DFT results

When Ga2AlAs2Sb (P3m1) (+0.5% uniaxial strain along [11-20]) is calculated with DFT (LDA), the strain energy is 0.160 meV atom⁻¹ and the longitudinal stress in uniaxial tension (+) or compression (−) is 0.455 GPa.
We ran PET-OMAD-S (machine-learned potential) on PdPtCo2O4 (C2/m) (+3% biaxial strain in the (100) plane) and found that its strain energy is 22.64 meV atom⁻¹ and its average of the two in-plane principal stresses (tension taken as positive) is 11.27 GPa.
We ran DFT-PBE on HfO4Ti (Pc, monoclinic) (uniaxially strained by +3.6% along [010]) and found that its strain energy is 6.895 meV atom⁻¹.
When Ca2Cu6P5 (I4/mmm, tetragonal) (under biaxial strain of +2% in the (001) plane, other dimensions fixed) is calculated with PET-OMat-S (machine-learned potential), the strain energy is 7.447 meV atom⁻¹ and the average of the two in-plane principal stresses (tension taken as positive) is 3.751 GPa.
We ran rev-vdW-DF2 on WMo3O12 (Pm) (-1% biaxial strain in the (001) plane) and found that its strain energy is 2.244 meV atom⁻¹ and its average of the two in-plane principal stresses (tension taken as positive) is -2.775 GPa.
We ran GFN1-xTB (tight binding) on SiSn (Imm2, orthorhombic) (uniaxially strained by -1% along [100]) and found that its strain energy is 0.662 meV atom⁻¹ and its longitudinal stress in uniaxial tension (+) or compression (−) is -0.761 GPa.
We ran PBE+D3(BJ) on 6H-CdI2 (P-3m1) (+3% biaxial strain in the (0001) plane) and found that its strain energy is 9.458 meV atom⁻¹ and its average of the two in-plane principal stresses (tension taken as positive) is 1.369 GPa.
When CaCd2As2 (P-3m1) (-1.5% biaxial strain in the (0001) plane, other dimensions held) is calculated with SevenNet-0 (machine-learned potential), the strain energy is 4.181 meV atom⁻¹ and the average of the two in-plane principal stresses (tension taken as positive) is -1.833 GPa.
We ran Stillinger-Weber (force field) on a 2D sheet of MoSTe (biaxial in-plane strain ε = +3%) and found that its strain energy is 16.73 meV atom⁻¹ and its average in-plane stress (tensile positive) is 2.535 N/m.
When ZrGe2SiO8 (Cmmm) (+1.6% biaxial strain in the (001) plane, other dimensions held) is calculated with DFT-PBEsol, the strain energy is 6.362 meV atom⁻¹ and the average of the two in-plane principal stresses (tension taken as positive) is 6.716 GPa.
We ran PET-MAD-S 1.6 (machine-learned potential) on Ag2Al2Cu (Immm, orthorhombic) (-0.5% (001) biaxial strain) and found that its strain energy is 0.370 meV atom⁻¹ and its average of the two in-plane principal stresses (tension taken as positive) is -0.752 GPa.
When CoGeNiSi (Pmm2, orthorhombic) (uniaxial ε_[100] = -2.25%, ε⊥ = 0) is calculated with SevenNet-l3i5 (machine-learned potential), the strain energy is 3.446 meV atom⁻¹ and the longitudinal stress in uniaxial tension (+) or compression (−) is -4.113 GPa.
We ran PET-OMat-S (machine-learned potential) on argutite (GeO2) (-1% (001) biaxial strain) and found that its strain energy is 1.947 meV atom⁻¹ and its average of the two in-plane principal stresses (tension taken as positive) is -3.277 GPa.
When Ag3Cu3Sn2 (Pm, monoclinic) (uniaxially strained by -0.75% along [010]) is calculated with PET-OMAD-S (machine-learned potential), the strain energy is 0.244 meV atom⁻¹ and the longitudinal stress in uniaxial tension (+) or compression (−) is -0.629 GPa.
When HfS3SeZr (P3m1, trigonal) (uniaxial ε_[0001] = +2%, ε⊥ = 0) is calculated with MACE-MPA-0+D3(BJ) (machine-learned potential), the strain energy is 1.093 meV atom⁻¹ and the longitudinal stress in uniaxial tension (+) or compression (−) is 0.719 GPa.
We ran PET-OMat-S (machine-learned potential) on MnTe (Cmc21) (+0.75% uniaxial strain along [010]) (remark: doubtful) and found that its strain energy is 0.209 meV atom⁻¹ and its longitudinal stress in uniaxial tension (+) or compression (−) is 0.240 GPa.